Calculated properties

formula; space group; case; functional; work function φ [eV]; experimental value
(11-20) WC-type ZrTe surface; -; -; r2SCAN+rVV10; 3.70; -
YMgSi (yttrium magnesium silicide); I4/mmm; (001) facet; r²SCAN; 2.88; -
Re3P7 (rhenium phosphide); Im-3m; (211) facet; r²SCAN; 5.04; -
Ir2Si (iridium silicide); Fm-3m; (111) facet; r²SCAN; 5.21; -
rock-salt LaTe; Fm-3m; (100) surface; r2SCAN+rVV10; 2.87; -
BaSc2Cu3 intermetallic; I4/mmm; (001) facet; r²SCAN; 2.49; -
BaIr2Ga2 intermetallic; I4/mmm; (001) facet; r²SCAN; 1.76; -
BaScPd2 intermetallic; P4/nmm; (001) facet; r²SCAN; 2.66; -
RaPtP (radium platinum phosphide); P2_13; (210) facet; r²SCAN; 2.58; -
Pt2B (platinum boride); P6_3/mmc; (10-13) facet; r2SCAN+rVV10; 5.25; -
AgO; Fm-3m; (100) surface; r²SCAN; 4.94; -
LaNi2In intermetallic; Pmma; (001) facet, without spin polarization; r²SCAN; 3.56; -
LaPt2Sn2 intermetallic; P4/nmm; (101) facet; r²SCAN; 3.39; -
VCr intermetallic; P4/nmm; (001) facet, without spin polarization; GGA-PBE; 3.98; -
ThAu2In; Fm-3m; (100) surface; GGA-PBE; 4.30; -
Sr2ThC6 (strontium thorium carbide); P2_1/c; (100) facet; r2SCAN+rVV10; 3.54; -
La2BiO2; I4/mmm; (103) surface; r2SCAN+rVV10; 2.91; -
RaAc2Pd2Pt intermetallic; Cmcm; (010) facet; r2SCAN+rVV10; 1.95; -
LuPd2Ge2 (lutetium palladium germanide); I4/mmm; (103) facet; r2SCAN+rVV10; 4.38; -
CsBaAu4 intermetallic; P6/mmm; (0001) facet; r²SCAN; 1.31; -
NbTc intermetallic; Pm-3m; (211) facet; GGA-PBE; 3.84; -
(111) cubic Laves phase LaIr2 surface; -; -; GGA-PBE; 2.83; -
LiMo2Ni6; Immm; (010) surface, no spin; r²SCAN; 2.39; -
PtTl2 intermetallic; Fm-3m; (111) facet; r2SCAN+rVV10; 3.94; -
BaPtP; P213; (110) surface; r2SCAN+rVV10; 1.98; -
LaPdGe (lanthanum palladium germanide); I4_1md; (110) facet; r²SCAN; 3.57; -
(0001) RbTa2PSe2 surface; P6_3/mmc; -; r2SCAN+rVV10; 2.46; -
Ba2NiSi3 (barium nickel silicide); P-62m; (10-10) facet, without spin polarization; r²SCAN; 3.09; -
Pb3Te4 (lead telluride); R-3m; (0001) facet; r²SCAN; 5.62; -
Yb2MgSi2; P4/mbm; (201) surface; r2SCAN+rVV10; 3.68; -
ScCu2; I4/mmm; (103) surface; r²SCAN; 3.87; -
(101) tetragonal WSi2 surface; I4/mmm; -; r²SCAN; 5.12; WSi2 (I4/mmm): work function = 4.62 eV